DFT results

tetragonal P42/nmc Hf₀.₅Zr₀.₅O₂ with Lu and Ta substituting 6.25% and 6.25% of the cations, respectively, zero pressure, one Hf₁₄Zr₁₄Lu₂Ta₂O₆₄ SQS | HSE (remark: not checked against measurements; the tetragonal cell is distorted, and is tetragonal only on average) | shortest edge of the pseudocubic cell: 5.082 Å | middle edge of the pseudocubic cell: 5.083 Å | longest edge of the pseudocubic cell: 5.233 Å
gadolinium–silicon co-doped tetragonal HfO₂ (P42/nmc), on 6.25% and 3.12% of cation sites respectively, with 1.56% of O sites vacant as compensation, zero pressure, one Hf₂₉Gd₂SiO₆₃ SQS | r²SCAN (remark: not checked against measurements; the tetragonal cell is distorted, and is tetragonal only on average) | shortest edge of the pseudocubic cell: 5.078 Å | middle edge of the pseudocubic cell: 5.126 Å | longest edge of the pseudocubic cell: 5.203 Å
monoclinic (P21/c) ZrO2 with Y on 9.38% of the cation sites and V on 9.38% of the cation sites, stress-free, one quasi-random Zr26Y3V3O64 cell | r²SCAN (remark: not checked against measurements) | shortest edge of the pseudocubic cell: 5.150 Å | middle edge of the pseudocubic cell: 5.182 Å | longest edge of the pseudocubic cell: 5.394 Å
antipolar orthorhombic (Pbca) HfO2 with Ti on 6.25% of the cation sites, clamped to the polar phase's (111) plane at 0% biaxial strain, in its own lowest orientation, one quasi-random Hf30Ti2O64 cell | r²SCAN (remark: not checked against measurements) | shortest edge of the pseudocubic cell: 4.995 Å | middle edge of the pseudocubic cell: 5.051 Å | longest edge of the pseudocubic cell: 5.226 Å
ZrO₂ + 3.12 at.% Ti (cation basis), orthorhombic Pbca, antipolar, zero pressure, one Zr₃₁TiO₆₄ SQS | LDA (remark: not checked against measurements) | shortest edge of the pseudocubic cell: 4.975 Å | middle edge of the pseudocubic cell: 5.022 Å | longest edge of the pseudocubic cell: 5.202 Å
tetragonal (P42/nmc) HfO2 with Y on 6.25% of the cation sites and F on 3.12% of the anion sites, stress-free, one quasi-random Hf30Y2O62F2 cell | LDA (remark: not checked against measurements; the tetragonal cell is distorted, and is tetragonal only on average) | shortest edge of the pseudocubic cell: 5.026 Å | middle edge of the pseudocubic cell: 5.035 Å | longest edge of the pseudocubic cell: 5.113 Å
antipolar orthorhombic (Pbca) ZrO₂ doped with 6.25 cat.% Gd, charge-compensated by oxygen vacancies on 1.56% of the O sites, Zr₃₀Gd₂O₆₃ SQS supercell, one configuration, matched to the polar phase's (111) plane at -1% biaxial strain, own lowest-energy orientation | LDA (remark: not checked against measurements) | shortest edge of the pseudocubic cell: 4.995 Å | middle edge of the pseudocubic cell: 5.048 Å | longest edge of the pseudocubic cell: 5.200 Å
monoclinic (P21/c) HfO2 with Be on 3.12% of the cation sites and compensating vacancies on 1.56% of the O sites, stress-free, one quasi-random Hf31BeO63 cell | GGA-PBEsol (remark: not checked against measurements) | shortest edge of the pseudocubic cell: 5.088 Å | middle edge of the pseudocubic cell: 5.170 Å | longest edge of the pseudocubic cell: 5.275 Å
tetragonal P42/nmc HfO₂ with Ca and Nb substituting 3.12% and 6.25% of the cations, respectively, zero pressure, one Hf₂₉Nb₂CaO₆₄ SQS | r²SCAN+rVV10 (remark: not checked against measurements; the tetragonal cell is distorted, and is tetragonal only on average) | shortest edge of the pseudocubic cell: 5.073 Å | middle edge of the pseudocubic cell: 5.080 Å | longest edge of the pseudocubic cell: 5.139 Å
aluminum–silicon co-doped tetragonal HfO₂ (P42/nmc), on 12.5% and 6.25% of cation sites respectively, with 3.12% of O sites vacant as compensation, zero pressure, one Hf₂₆Al₄Si₂O₆₂ SQS | GGA-PBEsol (remark: not checked against measurements; the tetragonal cell is distorted, and is tetragonal only on average) | shortest edge of the pseudocubic cell: 4.993 Å | middle edge of the pseudocubic cell: 5.011 Å | longest edge of the pseudocubic cell: 5.179 Å
P42/nmc-phase ZrO₂ whose cation sites are 18.8% La and whose O sites are 4.69% vacant, the vacancies compensating the dopant, zero pressure, one Zr₂₆La₆O₆₁ SQS | r²SCAN (remark: not checked against measurements; the tetragonal cell is distorted, and is tetragonal only on average; nearer to cubic than to tetragonal) | shortest edge of the pseudocubic cell: 5.212 Å | middle edge of the pseudocubic cell: 5.223 Å | longest edge of the pseudocubic cell: 5.249 Å
tetragonal (P42/nmc) ZrO2 with Ge on 6.25% of the cation sites, clamped to the polar phase's (111) plane at +2% biaxial strain, in its own lowest orientation, one quasi-random Zr30Ge2O64 cell | LDA (remark: not checked against measurements; the tetragonal cell is distorted, and is tetragonal only on average) | shortest edge of the pseudocubic cell: 5.045 Å | middle edge of the pseudocubic cell: 5.070 Å | longest edge of the pseudocubic cell: 5.178 Å
monoclinic Hf₀.₂₅Zr₀.₇₅O₂, space group P21/c, doped with yttrium (12.5% of cation sites) and containing 3.12% compensating oxygen vacancies, zero pressure, one Zr₂₁Hf₇Y₄O₆₂ SQS | LDA (remark: not checked against measurements) | shortest edge of the pseudocubic cell: 5.124 Å | middle edge of the pseudocubic cell: 5.179 Å | longest edge of the pseudocubic cell: 5.266 Å
Si-doped polar orthorhombic HfO₂ (Pca2₁) with Si on 6.25% of cation sites, Hf₃₀Si₂O₆₄ SQS supercell, one configuration, matched to the polar phase's (111) plane at -1% biaxial strain, own lowest-energy orientation | r²SCAN (remark: not checked against measurements) | shortest edge of the pseudocubic cell: 4.983 Å | middle edge of the pseudocubic cell: 5.026 Å | longest edge of the pseudocubic cell: 5.282 Å
monoclinic HfO₂, space group P21/c, doped with aluminum (6.25% of cation sites) and containing 1.56% compensating oxygen vacancies, Hf₃₀Al₂O₆₃ SQS supercell, one configuration, matched to the polar phase's (001) plane at +3% biaxial strain, own lowest-energy orientation | GGA-PBEsol (remark: not checked against measurements) | shortest edge of the pseudocubic cell: 5.066 Å | middle edge of the pseudocubic cell: 5.148 Å | longest edge of the pseudocubic cell: 5.375 Å
P42/nmc-phase ZrO₂ whose cation sites are 18.8% Yb and whose O sites are 4.69% vacant, the vacancies compensating the dopant, zero pressure, one Zr₂₆Yb₆O₆₁ SQS | GGA-PBEsol (remark: not checked against measurements; nearer to cubic than to tetragonal) | shortest edge of the pseudocubic cell: 5.115 Å | middle edge of the pseudocubic cell: 5.115 Å | longest edge of the pseudocubic cell: 5.120 Å
P42/nmc-phase Hf₀.₅Zr₀.₅O₂ whose cation sites are 6.25% Al and whose O sites are 1.56% vacant, the vacancies compensating the dopant, Hf₁₅Zr₁₅Al₂O₆₃ SQS supercell, one configuration, matched to the polar phase's (111) plane at -3% biaxial strain, own lowest-energy orientation | GGA-PBEsol (remark: not checked against measurements; the tetragonal cell is distorted, and is tetragonal only on average) | shortest edge of the pseudocubic cell: 5.062 Å | middle edge of the pseudocubic cell: 5.077 Å | longest edge of the pseudocubic cell: 5.260 Å
aluminum–gadolinium co-doped tetragonal HfO₂ (P42/nmc), on 3.12% and 3.12% of cation sites respectively, with 1.56% of O sites vacant as compensation, zero pressure, one Hf₃₀AlGdO₆₃ SQS | HSE (remark: not checked against measurements; the tetragonal cell is distorted, and is tetragonal only on average) | shortest edge of the pseudocubic cell: 5.080 Å | middle edge of the pseudocubic cell: 5.094 Å | longest edge of the pseudocubic cell: 5.215 Å
P42/nmc-phase Hf₀.₅Zr₀.₅O₂ whose cation sites are 6.25% Sm and whose O sites are 1.56% vacant, the vacancies compensating the dopant, zero pressure, one Hf₁₅Zr₁₅Sm₂O₆₃ SQS | GGA-PBEsol (remark: not checked against measurements; the tetragonal cell is distorted, and is tetragonal only on average) | shortest edge of the pseudocubic cell: 5.098 Å | middle edge of the pseudocubic cell: 5.100 Å | longest edge of the pseudocubic cell: 5.165 Å
P21/c monoclinic phase of Hf₀.₅Zr₀.₅O₂ with Ge dopants occupying 6.25% of cation sites, Hf₁₅Zr₁₅Ge₂O₆₄ SQS supercell, one configuration, matched to the polar phase's (001) plane at +1% biaxial strain, own lowest-energy orientation | r²SCAN+rVV10 (remark: not checked against measurements) | shortest edge of the pseudocubic cell: 5.068 Å | middle edge of the pseudocubic cell: 5.136 Å | longest edge of the pseudocubic cell: 5.330 Å
P42/nmc-phase Hf₀.₅Zr₀.₅O₂ whose cation sites are 12.5% Ga and whose O sites are 3.12% vacant, the vacancies compensating the dopant, Hf₁₄Zr₁₄Ga₄O₆₂ SQS supercell, one configuration, matched to the polar phase's (111) plane at -2% biaxial strain, own lowest-energy orientation | r²SCAN (remark: not checked against measurements; the tetragonal cell is distorted, and is tetragonal only on average) | shortest edge of the pseudocubic cell: 5.045 Å | middle edge of the pseudocubic cell: 5.075 Å | longest edge of the pseudocubic cell: 5.155 Å
P42/nmc-phase Hf₀.₅Zr₀.₅O₂ whose cation sites are 9.38% Ba and whose O sites are 4.69% vacant, the vacancies compensating the dopant, zero pressure, one Zr₁₅Hf₁₄Ba₃O₆₁ SQS | LDA (remark: not checked against measurements; the tetragonal cell is distorted, and is tetragonal only on average) | shortest edge of the pseudocubic cell: 5.105 Å | middle edge of the pseudocubic cell: 5.106 Å | longest edge of the pseudocubic cell: 5.111 Å
monoclinic ZrO₂, space group P21/c, doped with scandium (6.25% of cation sites) and containing 1.56% compensating oxygen vacancies, Zr₃₀Sc₂O₆₃ SQS supercell, one configuration, matched to the polar phase's (111) plane at +3% biaxial strain, own lowest-energy orientation | r²SCAN+rVV10 (remark: not checked against measurements) | shortest edge of the pseudocubic cell: 5.005 Å | middle edge of the pseudocubic cell: 5.160 Å | longest edge of the pseudocubic cell: 5.359 Å
Ca:ZrO₂, tetragonal P42/nmc, 3.12% cation-site substitution with 1.56% compensating and 3.12% additional uncompensated O-site vacancies, zero pressure, one Zr₃₁CaO₆₁ SQS | LDA (remark: not checked against measurements) | shortest edge of the pseudocubic cell: 5.035 Å | middle edge of the pseudocubic cell: 5.036 Å | longest edge of the pseudocubic cell: 5.097 Å
tetragonal (P42/nmc) ZrO2 with Al on 12.5% of the cation sites and compensating vacancies on 3.12% of the O sites, stress-free, one quasi-random Zr28Al4O62 cell | r²SCAN+rVV10 (remark: not checked against measurements; the tetragonal cell is distorted, and is tetragonal only on average) | shortest edge of the pseudocubic cell: 5.047 Å | middle edge of the pseudocubic cell: 5.078 Å | longest edge of the pseudocubic cell: 5.155 Å
Pbca ZrO₂ with 6.25% Sn cation-site substitution and 1.56% uncompensated O-site vacancies, zero pressure, one Zr₃₀Sn₂O₆₃ SQS | r²SCAN+rVV10 (remark: not checked against measurements) | shortest edge of the pseudocubic cell: 5.021 Å | middle edge of the pseudocubic cell: 5.095 Å | longest edge of the pseudocubic cell: 5.264 Å
non-polar orthorhombic (Pbcn) HfO2 with Al on 6.25% of the cation sites and Ta on 6.25% of the cation sites, stress-free, one quasi-random Hf28Al2Ta2O64 cell | GGA-PBEsol (remark: not checked against measurements) | shortest edge of the pseudocubic cell: 4.870 Å | middle edge of the pseudocubic cell: 5.159 Å | longest edge of the pseudocubic cell: 5.674 Å
tetragonal (P42/nmc) Hf0.5Zr0.5O2 with Al on 3.12% of the cation sites and F on 1.56% of the anion sites, stress-free, one quasi-random Zr16Hf15AlO63F cell | r²SCAN+rVV10 (remark: not checked against measurements) | shortest edge of the pseudocubic cell: 5.059 Å | middle edge of the pseudocubic cell: 5.061 Å | longest edge of the pseudocubic cell: 5.191 Å
monoclinic (P21/c) HfO₂ where La and Al occupy 6.25% and 6.25% of the cation sites and compensating vacancies occupy 3.12% of the O sites, zero pressure, one Hf₂₈La₂Al₂O₆₂ SQS | r²SCAN (remark: not checked against measurements) | shortest edge of the pseudocubic cell: 5.116 Å | middle edge of the pseudocubic cell: 5.189 Å | longest edge of the pseudocubic cell: 5.298 Å
P21/c Hf₀.₅Zr₀.₅O₂, Hf₁₆Zr₁₆O₆₄ SQS supercell, one configuration, matched to the polar phase's (001) plane at -2% biaxial strain, own lowest-energy orientation | LDA (remark: not checked against measurements) | shortest edge of the pseudocubic cell: 4.897 Å | middle edge of the pseudocubic cell: 5.094 Å | longest edge of the pseudocubic cell: 5.307 Å
germanium-doped Hf₀.₅Zr₀.₅O₂, orthorhombic, space group Pbcn (No. 60), 3.12% cation-site doping, zero pressure, one Zr₁₆Hf₁₅GeO₆₄ SQS | r²SCAN (remark: not checked against measurements) | shortest edge of the pseudocubic cell: 4.935 Å | middle edge of the pseudocubic cell: 5.210 Å | longest edge of the pseudocubic cell: 5.710 Å
antipolar orthorhombic (Pbca) HfO₂ doped with 3.12 cat.% Mg, charge-compensated by oxygen vacancies on 1.56% of the O sites, Hf₃₁MgO₆₃ SQS supercell, one configuration, matched to the polar phase's (111) plane at +1% biaxial strain, own lowest-energy orientation | GGA-PBEsol (remark: not checked against measurements) | shortest edge of the pseudocubic cell: 5.024 Å | middle edge of the pseudocubic cell: 5.071 Å | longest edge of the pseudocubic cell: 5.245 Å